DFT results

- ordered InP0.5As0.5 (Cm, monoclinic), -0.8% (001) biaxial strain: DFT-LDA energy difference ΔE with respect to the unstrained lattice 1.392 meV atom⁻¹, average in-plane stress (tensile positive) -1.079 GPa
- Sn4S3SeTe4 (P3m1, trigonal), under +1.8% shear between [11-20] and [1-100]: PBE+D3(BJ) energy difference ΔE with respect to the unstrained lattice 0.395 meV atom⁻¹, τ_shear 0.267 GPa
- YSc4GaN6 (Cmmm, orthorhombic), -0.8% (010) biaxial strain: GGA-PBEsol energy difference ΔE with respect to the unstrained lattice 1.939 meV atom⁻¹, average in-plane stress (tensile positive) -3.419 GPa
- PtS (P42/mmc), +2% biaxial strain in the (001) plane, other dimensions held: SevenNet-0 (machine-learned potential) energy difference ΔE with respect to the unstrained lattice 9.834 meV atom⁻¹, average in-plane stress (tensile positive) 3.989 GPa